crystal; space group; method; result
AsLaOTi; P4/nmm, tetragonal; r2SCAN meta-GGA; "ρ 5.88 g/cc; energy relative to competing phases 67 meV/atom; DOS(EF) 0.54 per eV per atom"
Ag2F13Na2; P1, triclinic; r2SCAN meta-GGA; magnetization M 0.1 Bohr magnetons per atom
Os3Pd4Re5 (0001) surface; P3m1, trigonal; r2SCAN meta-GGA; surface energy γ 1.4 J/m2
CoBr2 (cobaltous bromide); Pnnm, orthorhombic; r2SCAN+U; "max. AM spin splitting 0.30 eV; average altermagnetic (AM) splitting of opposite-spin bands 0.052 eV; energy gain of the most stable altermagnetic configuration over the lowest non-altermagnetic one 11.4 meV per magnetic atom"